Simulation summary

conversion of the adsorbed amidinate complex Al(Me-amd)I2 to surface-bound Al(Me-amd)I and I species on Al3Sc(111) terminated by a mixed aluminum–scandium layer, Me-amd: N,N'-dimethylacetamidinate by r2SCAN+rVV10//rev-vdW-DF2 (remark: the same calculation in rev-vdW-DF2 missed its lab check) -> TS energy vs. gas-phase reactant -1.94 eV
a-SiO2 (4.1 OH/nm²), reaction EtSH → SEt* + H* (by S-H scission, opening one of the surface's Si-O bonds; EtSH = ethanethiol), surface cell area 1.45 nm² by optB88-vdW//r2SCAN+rVV10 (remark: r2SCAN+rVV10 missed its lab check on barriers; a lower path may exist; one patch of a glass that a learned potential made; the slab has a lower form) -> activation barrier from the adsorbed state 1.86 eV, E_TS − E(separated reactants) 0.89 eV
amorphous In-Ga-Zn oxide (In:Ga:Zn = 1:1:4), Zn atom (bonded to 4 O and 1 H; to 5 O without the defect; 1.86 Å from the defect) at an O vacancy holding one H (charge +1; as H on metal; the missing O was bonded to 1 In and 3 Zn; nearest metals Zn at 1.9 Å, Zn at 1.9 Å, Zn at 1.9 Å, In at 2.4 Å and Zn at 3.4 Å) by DFT (r2SCAN) (remark: such values missed their lab check; a learned potential made the glass) -> C_Q (e²qQ/h) of ⁶⁷Zn 10.3 MHz, quadrupolar asymmetry 0.40
the gas-phase dissociative electron attachment e⁻ + CoCl2(OH) → CoCl2 + OH⁻ by PBE0-D3(BJ)//ωB97X-D3(BJ) (remark: not checked against measurements) -> thermochemical onset at 0 K 0.37 eV